DFT results

* Ca3Ta2O8 (R-3m): r2SCAN computed E_gap 4.79 eV